First-principles data

dried amorphous SiO₂ surface with strained, exposed Si and a free OH density of 1.4 nm⁻², C atom (bonded to 3 H and C; one of 3 alike) of intact adsorbed NEt3, coverage 0.69 × 10¹⁴ cm⁻² by PBEsol ΔSCF on r2SCAN+rVV10 geometries (remark: not checked against measurements; one small patch, and a learned potential made the glass; the surface is metastable, as it has a lower form) → core-level C 1s binding-energy shift (relative to C bonded to 3 H and C in gaseous NEt3) 0.38 eV